According to GGA-PBEsol, the (111) surface of L12 Co3Pt (8.3-Å-thick slab) has an electronic DOS in a window of about ±0.2 eV centered on the Fermi energy of 1.096 states/eV per atom, a degree of spin polarisation around E_F of -71.87 % and a maximum spin magnetic moment on a single atom of 1.806 μ_B. According to r2SCAN0+D4, the (100) surface of tetragonal ordered K0.4Na0.6Cl (I4/mmm) (4.2-Å-thick slab) has a valence band maximum below the vacuum level of 7.83 eV.